{"formula": "polar o-phase (Pca21) ZrO2 (101) film with 8 layers of metal ions and vacuum on both sides", "case": "polar c axis, 1×2 supercell, 1 F⁻ adsorbed on the positive surface and as many O replaced by F on the negative surface per 74 Å² cell", "xc": "r2SCAN+rVV10", "remark": "not checked against measurements", "mean bond length of F bound to 1 cation (at the polarization's positive face) [Å]": 1.92, "mean Bader charge of F bound to 1 cation (at the polarization's positive face) [e]": -0.71, "mean bond length of O bound to 2 cations (at the polarization's positive face) [Å]": 1.99, "mean Bader charge of O bound to 2 cations (at the polarization's positive face) [e]": -1.23, "mean bond length of O bound to 3 cations (at the polarization's positive face) [Å]": 2.13, "mean Bader charge of O bound to 3 cations (at the polarization's positive face) [e]": -1.31}
{"formula": "polar o-phase (Pca21) Hf0.5Zr0.5O2 (011) film with 8 layers of metal ions and vacuum on both sides", "case": "1 × (H⁺ attached to the negative side, F⁻ to the positive side) per 37 Å² cell, Hf and Zr occupying alternate planes, polar along c", "xc": "r2SCAN+rVV10", "remark": "not checked against measurements", "mean bond length of F bound to 1 cation (at the polarization's positive face) [Å]": 1.91, "mean Bader charge of F bound to 1 cation (at the polarization's positive face) [e]": -0.69, "mean bond length of O bound to 2 cations (at the polarization's positive face) [Å]": 1.98, "mean Bader charge of O bound to 2 cations (at the polarization's positive face) [e]": -1.25, "mean bond length of O bound to 3 cations (at the polarization's positive face) [Å]": 2.10, "mean Bader charge of O bound to 3 cations (at the polarization's positive face) [e]": -1.29}
{"formula": "free-standing (112) slab of tetragonal (P42/nmc) HfO2 with 8 cation layers", "case": "both surfaces with 1 × (2 F in place of one O) per 36 Å² cell each, indexed to a 3.6 Å × 3.6 Å × 5.2 Å cell", "xc": "r2SCAN+rVV10", "remark": "not checked against measurements; it may have no barrier to the lower form; only metastable", "mean bond length of F bound to 1 cation (at the surface) [Å]": 1.92, "mean Bader charge of F bound to 1 cation (at the surface) [e]": -0.70, "mean bond length of O bound to 3 cations (at the surface) [Å]": 2.08, "mean Bader charge of O bound to 3 cations (at the surface) [e]": -1.29}
{"formula": "freestanding (100)-oriented film of θ-phase Al2O3 (C2/m, 6 cation layers thick)", "case": "indexed on a 11.8 × 2.9 × 5.6 Å cell, 2×1 cell, with 1 × (O replaced by 2 F) on each face per 33 Å² cell", "xc": "r2SCAN+rVV10", "remark": "not checked against measurements", "mean bond length of F bound to 1 cation (at the surface) [Å]": 1.67, "mean Bader charge of F bound to 1 cation (at the surface) [e]": -0.85, "mean bond length of F bound to 2 cations (at the surface) [Å]": 1.92, "mean Bader charge of F bound to 2 cations (at the surface) [e]": -0.90, "mean bond length of O bound to 3 cations (at the surface) [Å]": 1.82, "mean Bader charge of O bound to 3 cations (at the surface) [e]": -1.65}